DFT results

| formula | symmetry | method | result |
|---|---|---|---|
| Ni3P | I-4 | DFT (r2SCAN) | energy given off on taking up solid Mg 0.99 eV per Mg atom; mass that the first step takes up as Mg 3.8 % |
| hexagonal BeO(11-20) with an ε-GaSe(0001) overlayer | - | r2SCAN+rVV10 | work of separation 0.299 J/m²; shortest distance across 3.10 Å; interface dipole -0.0528 eV |
| P-3m1 Co2AlSi2(11-20) on Pnma TiSi(001) | - | r2SCAN+rVV10 | work of separation 2.67 J/m²; shortest distance across 2.30 Å; contact potential 1.04 eV |
| Fm-3m SnTe(100) on P3221 SiO2(01-11) | - | r2SCAN+rVV10 | shortest distance across 2.03 Å |